PBEsol run on Al3Ga2BN2As4 (space group Cm) finished: mean distance from B to its nearest neighbour = 1.522 Å, mean distance from Al to its nearest neighbour = 2.186 Å